Ti2PtNiGe2 (P-4m2); GW (G₀W₀@r2SCAN); computed widest gap in the density of states around E_F 0.797 eV; computed ε(lowest unoccupied) − ε(highest occupied) 0.797 eV
orthorhombic ScCrO3 (Pnma, #62), neutral V_Sc defect, 40 atoms/cell; RS-DDH (remark: not the ground state); computed widest gap in the density of states around E_F 1.850 eV; computed ε(lowest unoccupied) − ε(highest occupied) 0.484 eV; total magnetic moment per cell 21 μB; largest on-site spin moment 2.446 μB